Calculations on rubidium thallium uranium telluride (RbTl₃U₂Te₆) (space group C2/m) with r²SCAN+rVV10 yield an average Bader volume per Rb atom of 28.0 Å^3, an average Bader volume per Tl atom of 33.8 Å^3, an average Bader volume per U atom of 23.6 Å^3 and an average Bader volume per Te atom of 44.7 Å^3.

With r²SCAN+rVV10, we obtain for Rb3InNp3S8 (space group R-3m) an average Bader volume per Rb atom of 28.2 Å^3, an average Bader volume per In atom of 16.0 Å^3, an average Bader volume per Np atom of 20.4 Å^3 and an average Bader volume per S atom of 32.4 Å^3.